Calculations on Pb2OSe (Pmmn) with r2SCAN+rVV10 yield an effective mass of electrons of 0.76 m0.
With r2SCAN+rVV10, we obtain for In4V2O7 (P-3m1) an effective mass of electrons of 1.84 m0.
Calculations on CaGa2P2 (P63/mmc) with DFT-r2SCAN yield an effective mass of electrons of 0.35 m0.
Calculations on the Li-Ba-Sr-Bi compound Li₂BaSrBi₂ (P3̄m1) with r2SCAN+rVV10 yield an effective mass of electrons of 0.39 m0.
With DFT-r2SCAN, we obtain for CaZnPH (P3m1) an effective mass of electrons of 0.48 m0.
Calculations on the indium gallium oxide In₂Ga₄O₉ (P6₃/mcm) with DFT-r2SCAN yield an effective mass of electrons of 0.24 m0.
With DFT-r2SCAN, we obtain for the potassium sodium antimonide KNa₂Sb (Fm3̄m) an effective mass of electrons of 0.14 m0.
With DFT-r2SCAN, we obtain for the lithium hafnium nitride LiHf₂N₃ (Cmce) an effective mass of electrons of 0.28 m0.